Computed values

Compound  Symmetry  Case  Method  Result
monoclinic K₄H₂SeSI₂  Pm  -  r²SCAN  volume per atom 32.5 Å3/atom
orthorhombic In₂GaZnAu₄Ba₂  C222  +2% biaxial strain in the (001) plane  MACE-MPA-0 (machine-learned potential)  frequency of the lowest Γ-point optical mode (negative values denote imaginary frequencies) 23.10 cm⁻¹
cubic ZnMgGe  F4̄3m  -  PET-OMAD-S (machine-learned potential)  bulk modulus K 56 GPa
orthorhombic Ir₂CaGe₂  Fmmm  -  BLYP  volume per atom 19.5 Å3/atom